We ran r²SCAN+rVV10 on Pu₂ThSe₃ [C2/m] and found that its net magnetic moment is 0.00 μB per atom.

When Rb₆I₂BrCl₂ [C2/m] is calculated with r²SCAN+rVV10, the net magnetic moment is 0.09 μB per atom.

We ran r²SCAN on TiHf₂Ba₃O₉ [P3̄m1] and found that its electrons per atom (filled shells, O 2p) is 5.1 and its band centre from the valence band top (filled shells, O 2p) is -1.83 eV.

When AlGaIn₂S₄ [I4̄] is calculated with r²SCAN+rVV10 shifted to the HSE06 gap, the refractive index at 589 nm (across c) is 3.16 and the refractive index at 589 nm (along c) is 2.90.